Within optB86b-vdW, a bilayer of α-In2Se3 (fourfold side up) on α-In2Se3 (fourfold side down) midway between AbBcA BaCcB and AbBcA CbAaC stacking (under a vertical pressure of 2 GPa, sites lettered from the bottom, anions in capitals) (remark: not checked against measurements; a layer's own planes slip at some shifts, so it may keep its form only by symmetry; sensitive to the choice of valence shells) is found to have an energy (enthalpy) relative to AbBcA BaCcB stacking of 47.41 meV per unit cell and an interlayer spacing between the facing atomic planes of 2.771 Å.